Compound, Space group, System, Theory, Remark, Result, measured
Nb7B6S, P-1, far configuration, rVV10, -, DOS near EF (about ±0.4 eV) 0.383 states/eV per atom, -
Ni5Rh6, P-1, -, r2SCAN, -, DOS near EF (about ±0.4 eV) 1.210 states/eV per atom; spin polarization near EF -19.89 %; largest on-site spin moment 0.971 Bohr magnetons, -
Sn2CuAu, P-1, "Pt_Au defect (site 1 of 2), 1/6 substitution", r2SCAN, -, substitution energy E_sub -1.00 eV, -
lanthanum sesquisulfide, C2/m, -, PBEsol, -, calculated largest Eg near the Fermi energy 2.009 eV; calculated occupied-unoccupied gap 2.009 eV, La2S3 (phase not stated): band gap = 2.77 eV
Zr8C4O, P-4m2, "B_C defect (site 3 of 3), 1/8 substitution", r2SCAN, -, a-axis length 4.648 Å; unit-cell edge length c 9.613 Å; mean dopant–neighbour distance over the 6 closest atoms 2.344 Å; ΔV/V (per-atom volumes) 0.836 %, -
Hg4Cd2S3Se3, Cm, -, PBEsol, -, reflectivity at 589 nm 29.88 %; n at 589 nm 3.105; imaginary refractive index (589 nm) 0.928; n at 193 nm 2.204; imaginary refractive index (193 nm) 1.445, -
AuPt3La4, Pmm2, -, HSE06, -, DOS near EF (about ±0.4 eV) 0.655 states/eV per atom, -
SnZnCa, P63mc, "(10-10) face, 12.0-Å-thick slab", HSE06, -, workfunction 4.14 eV, -
chalcopyrite ZnSiSb2, -, "(110) face, 10.7-Å-thick slab", LDA, doubtful: it includes the strain energy of another functional's geometry, surface formation energy 0.73 J/m², -
AuAg3In, R3m, "(11-20) surface, 10.4 Å film", PBEsol, -, surface formation energy 0.86 J/m², -
Pb7S3Se4, C2/m, "(100) face, 8.6-Å-thick slab", r2SCAN, -, "calculated direct gap Eg,dir 0.736 eV", -
Ca2Au10AlGa, P-4m2, -, HSE06, -, calculated energy band gap 0.00 eV, -